Li5SrMgBi3 (R3m), temperature: 300 | derived from AMSET without the carriers' screening of phonons (r2SCAN's bands fitted to HSE06's, with spin-orbit coupling), and from the phonons' Boltzmann equation (r2SCAN+rVV10) | dimensionless figure of merit at 600 K, optimised over electron concentration, with the phonon thermal conductivity scaled from 300 K: 1.10
monoclinic Ba4Ca2NdAgHf8O24 (Pm, no. 6) | r2SCAN | shear modulus: 89 GPa | Young's modulus of elasticity: 226 GPa
NaAgTa2O6 (R3) | Meep, on r2SCAN with the gap of HSE06 | WGP extinction ratio at 193 nm: 37.1 dB | optical transmission through the wire-grid polarizer (WGP) at 193 nm: 24 %
cubic ErNbRu2 (Fm-3m, no. 225) | r2SCAN | ρ: 11.29 g cm⁻³ | formation energy ΔEcp relative to the most competing phases: 39 meV per atom | total density of states (TDOS) at EF: 0.16 per eV per atom
hexagonal ZnWN2 (P63mc, no. 186), temperature: 300 | Boltzmann equation in r2SCAN | r2SCAN average phonon linewidth-to-frequency ratio at room temperature: 1.2 % | off-diagonal share of the lattice thermal conductivity at room temperature from r2SCAN Boltzmann transport: 0.40 %
tetragonal Pd4Cu3H3 (I4mm, no. 107) | r2SCAN+rVV10 | shear modulus: 46 GPa | Young's modulus of elasticity: 126 GPa
rhombohedral LiVO3(01-12) surface (R3c, no. 161) | PBEsol | surface energy γ: 0.7 J/m^2
tetragonal B4AsP3 (I-42m, no. 121), temperature: 300 | HSE06 | lattice contribution to the thermal conductivity at room temperature, maximum over all directions (Boltzmann transport, HSE06): 320.28 W/m-K | κL,avg (300 K, isotopically pure, BTE, HSE06): 329.27 W/m-K | HSE06-BTE ratio of four-phonon to total scattering for heat-conducting modes at room temperature: 3.0 % | κ-weighted median phonon MFP (HSE06, BTE, 300 K): 862.4 nm | BTE-calculated a-axis lattice thermal conductivity κL at room temperature at the HSE06 level: 320.28 W/m-K | lattice contribution to the thermal conductivity along b at room temperature (Boltzmann transport, HSE06 hybrid functional): 320.28 W/m-K